DFT-r2SCAN run on Hf6ZnIn2 (P-62m) finished: In quadrupolar coupling constant CQ (absolute value) = 331 MHz, highest In NQR frequency = 55.1 MHz
DFT-r2SCAN run on KNa2HgF6 (No. 146) finished: site-projected magnetic moment of Hg = 0.28 Bohr magnetons
r²SCAN+rVV10 run on NiCo5Te12 (C2/m) finished: computed energy gap = 0.0 eV
r²SCAN+rVV10 run on CsCrP2OS6 (C2) finished: hole effective mass along the b axis = 1.6 m_e, hole mass 5° off the a-axis = 1.8 m_e, hole mass 5° off the ab-plane normal = 6.7 m_e
r²SCAN+rVV10 run on TlHg2PdBr8 (No. 2) finished: volume = 32 Å³/atom
DFT-r2SCAN run on BiSc6Se5 (No. 12) finished: mean net atomic charge of Bi from Bader analysis = -1.56 e, mean net atomic charge of Sc from Bader analysis = 1.57 e, mean net atomic charge of Se from Bader analysis = -1.58 e
DFT-r2SCAN run on OsSbTe (P21/c) finished: electron occupation of the 5s subshell per tellurium atom = 1.7, DOS-weighted average of E − E_VBM over occupied Te 5s states = -12.08 eV, electron occupation of the 5p subshell per tellurium atom = 4.0, DOS-weighted average of E − E_VBM over occupied Te 5p states = -4.00 eV
r²SCAN+rVV10 run on MgCr2S4 (P-3m1) finished: bulk modulus B = 54 GPa